LAK on r2SCAN geometries run on amorphous InGaZnO4 (cooled at 3 K/ps), O atom (bonded to 1 In, 1 Ga and 1 Zn; to 2 In and 1 Zn without the defect; 1.87 Å from the defect) at interstitial H (charge -1; as a hydroxyl; nearest metals Zn at 2.3 Å, Zn at 2.6 Å, Zn at 2.6 Å, In at 2.7 Å and Zn at 2.9 Å) (remark: such values missed their lab check; a learned potential made the glass; metals trap two of the electrons, and in HSE06 such forms are almost never as stable as charge +1; includes a lasting rearrangement of the glass) finished: quadrupole coupling C_Q of ¹⁷O = 2.46 MHz
r²SCAN run on amorphous In-Ga-Zn oxide (In:Ga:Zn = 3:1:2), O atom (bonded to 1 In, 1 Ga and 2 Zn at 1.90 to 2.15 Å), defect-free, quenched sample 6 (remark: such values missed their lab check; a learned potential made the glass) finished: quadrupole coupling C_Q of ¹⁷O = -2.19 MHz, field-gradient asymmetry η = 0.08